Calculated properties

## GaAs, Si_As–Si_As complex, charge 0, atom: As with 4 Ga at 2.43 to 2.47 Å, 4.0 Å from the defect
r2SCAN meta-GGA results
remark: the ground state's spin is unsure
ground-state Bader charge of As: -0.66 e
change in As Bader charge relative to the perfect crystal: 0.01 e